{"formula": "In5As4Sb", "sg": "R3m, no. 160", "xc": "DFT-PBEsol", "compression modulus [GPa]": 52}
{"formula": "AlIn2Zr", "sg": "I-4m2, no. 119", "xc": "DFT (r2SCAN)", "average DOS within approximately ±0.2 eV of the Fermi level [states/eV per atom]": 0.336, "average v_F [10⁵ m/s]": 6.565}
{"formula": "ZnHg2MgTe4", "sg": "P3m1, no. 156", "case": "+2.25% shear strain between [11-20] and [0001]", "xc": "DFT-PBEsol", "remark": "doubtful: the gap is so narrow that the bands may be crossed or inverted", "calculated E_gap [eV]": 0.09}
{"formula": "ZrHf3Se8", "sg": "P2/m, no. 10", "xc": "DFT-PBEsol", "average volume per atom [A^3/atom]": 24.3}
{"formula": "La2YAlN", "sg": "P4/mmm", "xc": "DFT-PBEsol", "remark": "doubtful: the cell and its end members may not have kept one structure", "mixing enthalpy with respect to Pm-3m La3AlN and Pm-3m Y3AlN [meV atom⁻¹]": 34.13}
{"formula": "delta-Al3Pd2", "case": "+2% biaxial strain in the (11-20) plane", "xc": "LDA (VWN)", "average DOS within approximately ±0.2 eV of the Fermi level [states/eV per atom]": 0.240}
{"formula": "β-triberyllium dinitride", "case": "+1.2% biaxial strain in the (0001) plane", "xc": "TM", "E_strained − E_unstrained [meV atom⁻¹]": 3.328, "average in-plane stress (tensile positive) [GPa]": 6.682}
{"formula": "W3S5Se", "sg": "P3m1, no. 156", "xc": "rVV10", "second-order elastic constant C13 [GPa]": 15.92, "second-order elastic constant C33 [GPa]": 52.89, "second-order elastic constant C44 [GPa]": 14.59, "Voigt-Reuss-Hill Poisson ratio ν_VRH": 0.235}
{"formula": "NaCuC2", "sg": "P4/mmm", "case": "+2% biaxial strain in the (110) plane, other dimensions held", "xc": "hybrid DFT (HSE06)", "calculated direct gap E_g,dir [eV]": 2.330}
{"formula": "AlNi2Mg", "sg": "P4/mmm, no. 123", "xc": "HSE12s", "average volume per atom [A^3/atom]": 12.7}
{"formula": "BeMg2ZnS4", "sg": "P-42m", "xc": "DFT (LDA)", "average volume per atom [A^3/atom]": 18.8}
{"formula": "VWN2", "sg": "Pmm2", "xc": "DFT (LDA)", "transverse elastic wave velocity in the polycrystal [km/s]": 4.644, "θ_D from elastic constants [K]": 733.7}
{"formula": "Na2KAs", "sg": "Pmmn, no. 59", "xc": "DFT-PBEsol", "compression modulus [GPa]": 16}
{"formula": "Zr3C2P", "sg": "P63/mmc, no. 194", "xc": "PET-MAD-S 1.6 (machine-learned potential)", "compression modulus [GPa]": 174}
{"formula": "Zn2AcPN4", "sg": "I-42m, no. 121", "xc": "r²SCAN+rVV10", "average volume per atom [A^3/atom]": 12.4}
{"formula": "Si2SnGe", "sg": "Fmm2, no. 42", "xc": "optB86b-vdW", "average DOS within approximately ±0.4 eV of the Fermi level [states/eV per atom]": 0.068}